Calculated properties

## BeTe (F-43m), -1.2% uniaxial strain along [110]
GAM results
remark: doubtful
mean electron effective mass: 0.41 electron masses

## Mg₄N₂Se (Cmcm, No. 63)
r2SCAN results
mean electron effective mass: 0.19 electron masses